compound	case	theory	mean C–Al distance (defect C to 3 Al neighbours) [Å]
AlN	C substituting for N neighboring Ti substituting for Al, charge -1, Cs symmetry	HSE06 at r2SCAN's lattice	1.903